r2SCAN meta-GGA run on Zn2Hg4SeTe5 in Cm finished: formation energy from the elements = -0.3 eV atom⁻¹
mBEEF run on C50H48N6O2 in P-1 (remark: doubtful: it includes the strain energy of another functional's geometry) finished: formation energy from the elements = -0.1 eV atom⁻¹
DFT (PBEsol) run on GaB4As3P2 in R3m finished: formation energy from the elements = -0.1 eV atom⁻¹
DFT (PBEsol) run on Ga2Au2Co in P3m1 finished: formation energy from the elements = -0.1 eV atom⁻¹
DFT (PBEsol) run on AgLiSO4 in I-4 finished: formation energy from the elements = -1.4 eV atom⁻¹
r²SCAN-L run on GaCu2Zr in P63/mmc (remark: doubtful: it includes the strain energy of another functional's geometry) finished: formation energy from the elements = -0.3 eV atom⁻¹
SevenNet-l3i5 (machine-learned potential) run on MnCoP in P-62m finished: formation energy from the elements = -0.6 eV atom⁻¹
AM05 run on Ti2CrCoPt2Al2 in Pmmm (remark: doubtful: it includes the strain energy of another functional's geometry) finished: formation energy from the elements = -0.7 eV atom⁻¹
PET-OMat-S (machine-learned potential) run on AgNiI4 in C2 (remark: doubtful) finished: formation energy from the elements = -0.2 eV atom⁻¹
LAK run on Al5Ni4Ta in P4/mmm (remark: doubtful: it includes the strain energy of another functional's geometry) finished: formation energy from the elements = -0.6 eV atom⁻¹
HSE06 hybrid DFT run on NiRb3H6 in Fm-3m finished: formation energy from the elements = -0.1 eV atom⁻¹
N12 run on PbAlAg2La in I4mm, ordered I4mm structure with 50% unlike-atom pairs (remark: doubtful: it includes the strain energy of another functional's geometry) finished: formation energy from the elements = -0.3 eV atom⁻¹